DFT results

In2TeS2 in Imm2 | r2SCAN+SOC (remark: doubtful: it includes the strain energy of another functional's geometry) | enthalpy of mixing ΔH<sub>mix</sub> from the Imm2 end members In<sub>2</sub>Te<sub>3</sub> and In<sub>2</sub>S<sub>3</sub>: 13.18 meV per atom